{"compound": "hexagonal WSi2", "space_group": "P6422", "system": "(0001) surface, 8.9 Å film", "method": "DFT-PBE", "average nearest-neighbor distance [angstrom]": 2.499, "separation of the film's two opposite outermost atomic planes [angstrom]": 6.788, "shortest interatomic distance [angstrom]": 2.439}
{"compound": "Sb2POCl", "space_group": "P4/nmm", "system": "(100) surface plane, thickness t = 5.8 Å", "method": "DFT-PBEsol", "average nearest-neighbor distance [angstrom]": 2.413, "separation of the film's two opposite outermost atomic planes [angstrom]": 3.849, "shortest interatomic distance [angstrom]": 2.009}
{"compound": "MoCrSi2", "space_group": "P21", "system": "(001) surface, 14.1 Å film", "method": "DFT (r2SCAN)", "average nearest-neighbor distance [angstrom]": 2.380, "separation of the film's two opposite outermost atomic planes [angstrom]": 12.41, "shortest interatomic distance [angstrom]": 2.316}
{"compound": "ordered PbS0.5Se0.5", "space_group": "R-3m", "system": "(11-20) surface plane, thickness t = 8.6 Å", "method": "DFT-PBE", "average nearest-neighbor distance [angstrom]": 2.790, "separation of the film's two opposite outermost atomic planes [angstrom]": 6.491, "shortest interatomic distance [angstrom]": 2.750}
{"compound": "ordered Cd0.25Zn0.75O", "space_group": "P3m1", "system": "(11-20) surface plane, thickness t = 6.7 Å", "method": "DFT-PBE", "average nearest-neighbor distance [angstrom]": 1.952, "separation of the film's two opposite outermost atomic planes [angstrom]": 5.572, "shortest interatomic distance [angstrom]": 1.876}
{"compound": "Heusler MnNi2Ge", "system": "(110) surface plane, thickness t = 6.1 Å", "method": "DFT-PBEsol", "average nearest-neighbor distance [angstrom]": 2.423, "separation of the film's two opposite outermost atomic planes [angstrom]": 4.285, "shortest interatomic distance [angstrom]": 2.365}
{"compound": "chromium arsenide", "space_group": "Pnma", "system": "(100) surface plane, thickness t = 11.2 Å", "method": "DFT-PBEsol", "remark": "doubtful: the cells may differ in a second way, such as a distortion that only some of them made, so their differences needn't come from the stated change", "average nearest-neighbor distance [angstrom]": 2.434, "separation of the film's two opposite outermost atomic planes [angstrom]": 10.97, "shortest interatomic distance [angstrom]": 2.414}
{"compound": "ordered Ga0.2Al0.8N", "space_group": "C2/m", "system": "(100) surface plane, thickness t = 8.4 Å", "method": "DFT-PBE", "average nearest-neighbor distance [angstrom]": 1.907, "separation of the film's two opposite outermost atomic planes [angstrom]": 7.523, "shortest interatomic distance [angstrom]": 1.833}
{"compound": "TiIrO4", "space_group": "Cmmm", "system": "(010) surface plane, thickness t = 6.5 Å", "method": "DFT-PBE", "average nearest-neighbor distance [angstrom]": 1.921, "separation of the film's two opposite outermost atomic planes [angstrom]": 5.987, "shortest interatomic distance [angstrom]": 1.819}
{"compound": "half-Heusler NiMnSb", "space_group": "F-43m", "system": "(110) surface plane, thickness t = 6.3 Å", "method": "DFT-PBE", "average nearest-neighbor distance [angstrom]": 2.506, "separation of the film's two opposite outermost atomic planes [angstrom]": 4.412, "shortest interatomic distance [angstrom]": 2.422}
{"compound": "HfZrVN3", "space_group": "P3m1", "system": "(11-20) surface plane, thickness t = 9.5 Å", "method": "DFT-PBE", "remark": "doubtful", "average nearest-neighbor distance [angstrom]": 2.070, "separation of the film's two opposite outermost atomic planes [angstrom]": 7.906, "shortest interatomic distance [angstrom]": 1.876}
{"compound": "VMnB8", "space_group": "P2/m", "system": "(110) surface plane, thickness t = 7.4 Å", "method": "DFT-PBE", "remark": "doubtful", "average nearest-neighbor distance [angstrom]": 1.768, "separation of the film's two opposite outermost atomic planes [angstrom]": 5.752, "shortest interatomic distance [angstrom]": 1.620}